Q: What does LAK give for Nb2CN (No. 227) (remark: doubtful: it includes the strain energy of another functional's geometry)?
A: The ΔE relative to the R-3m configuration is 9.242 meV atom⁻¹.

Task: estimate the GGA-PBEsol result for SnGeTe2 (No. 123).
Answer: ΔE relative to the R-3m configuration 25.68 meV atom⁻¹

Q: What does PET-MAD-S 1.6 (machine-learned potential) give for Zr2CN (Imma)?
A: The ΔE relative to the R-3m configuration is 8.695 meV atom⁻¹.

Task: estimate the r²SCAN result for ScTaC2 (No. 123) (remark: doubtful: it includes the strain energy of another functional's geometry).
Answer: ΔE relative to the R-3m configuration 60.71 meV atom⁻¹